α-cristobalite SiO2(101) with surface densities of 2.4 × 10^14 cm⁻² OSiMe3 and 2.4 × 10^14 cm⁻² OH, etch step (*O)Si(CH3)3 + HI(g) → (*O)SiI(CH3)2 + CH4(g) (HI replacing CH3), in-plane supercell area: 1.63 nm2 by ωB97M-V//r2SCAN+rVV10 with a CCSD(T) cluster correction (remark: not checked against measurements) -> adsorption energy of the reactant in the initial state, negative when bound -0.18 eV, ΔE (separated reactants → separated products) -1.00 eV, ΔE from separated reactants to adsorbed products, prior to desorption -1.22 eV, E_des(product) 0.22 eV
H-terminated Si(111) with one H per top-layer Si atom, etch step (*Si)Ge(OH)3 + H2O(g) → *SiH + Ge(OH)4(g) (H2O breaking the last Ge-Si back bond), in-plane supercell area: 1.15 nm2 by ωB97M-V//r2SCAN+rVV10 (remark: not checked against measurements) -> adsorption energy of the reactant in the initial state, negative when bound -0.46 eV, ΔE (separated reactants → separated products) 0.24 eV, ΔE from separated reactants to adsorbed products, prior to desorption -0.03 eV, E_des(product) 0.27 eV